Computed values

N (P63/mmc), at 1.5 GPa; CHGNet 0.3.0+D3(BJ) (machine-learned potential); mean atomic volume 16.3 A^3/atom